At the r²SCAN level, neutral V_O (site 1 of 3) in monoclinic YCrO₄F (C2/m) (28-atom supercell, referenced to the pure elements) shows a defect formation energy of 3.50 eV. At the PBEsol+D3(BJ) level, neutral V_Si in monoclinic Cs₂SiS₃ (C2/m) (36-atom supercell, referenced to the pure elements) (remark: doubtful: it includes the strain energy of another functional's geometry) shows a defect formation energy of 4.41 eV. According to r²SCAN, neutral Mgᵢ in trigonal Mg₂Zr₄CN (P-3m1) (32-atom supercell, referenced to the pure elements) has a defect formation energy of 1.31 eV. According to r²SCAN, a neutral N interstitial in RuPtO4 (P21/c) (24-atom cell, from the pure elements) has a defect formation energy of 3.57 eV. At the r²SCAN+SOC level, neutral V_Te (site 2 of 2) in orthorhombic Tl₂Cu₂GeTe₄ (Fmm2) (36-atom supercell, referenced to the pure elements) (remark: doubtful: it includes the strain energy of another functional's geometry) shows a defect formation energy of 1.39 eV. According to PET-OMAD-S (machine-learned potential), neutral Nᵢ in trigonal YZrIr (P31m) (27-atom supercell, referenced to the pure elements) has a defect formation energy of -2.38 eV. According to OFR2, a neutral Ag vacancy (9-fold site) in Sc3Ag4Ge2 (P31m) (27-atom cell, from the pure elements) (remark: doubtful: it includes the strain energy of another functional's geometry) has a defect formation energy of 0.57 eV. At the PBEsol level, neutral Cuᵢ in trigonal AgTlRhF₆ (P312) (27-atom supercell, referenced to the pure elements) shows a defect formation energy of -0.24 eV. According to PBEsol, neutral Bᵢ in monoclinic InAl₂B₃N₆ (Cm) (36-atom supercell, referenced to the pure elements) has a defect formation energy of 1.69 eV. At the optB88-vdW level, a neutral In vacancy (site 5 of 6) in In6Ga2P3As5 (P1) (32-atom cell, from the pure elements) (remark: doubtful: it includes the strain energy of another functional's geometry) shows a defect formation energy of 2.99 eV. According to HSE06, neutral V_Al (next to 2 As and 2 P) in orthorhombic Ga₂AlP₂As (Pmm2) (24-atom supercell, referenced to the pure elements) (remark: doubtful: it includes the strain energy of another functional's geometry) has a defect formation energy of 5.08 eV. At the PBEsol level, neutral V_Ir (site 3 of 3) in orthorhombic Ca₂Ir₅B₄ (Fmmm) (44-atom supercell, referenced to the pure elements) shows a defect formation energy of 3.19 eV. At the optPBE-vdW level, neutral V_Ir in rhombohedral SrIr₂Zn (R-3m) (32-atom supercell, referenced to the pure elements) (remark: doubtful: it includes the strain energy of another functional's geometry) shows a defect formation energy of 0.43 eV. At the SevenNet-0 (machine-learned potential) level, a neutral Mg vacancy (site 2 of 3) in Ba2Mg4GaSn3 (P-4m2) (30-atom cell, from the pure elements) (remark: doubtful: the cell's symmetry or starting geometry may have kept it from a lower structure) shows a defect formation energy of 1.02 eV. According to HSE06, neutral Sr_Ca in orthorhombic SrCaAuSi₃ (Fmmm) (24-atom supercell, referenced to the pure elements) (remark: doubtful: it includes the strain energy of another functional's geometry) has a defect formation energy of 0.01 eV. According to r²SCAN, neutral Nbᵢ in cubic NbNiSn (F-43m) (24-atom supercell, referenced to the pure elements) has a defect formation energy of 1.84 eV.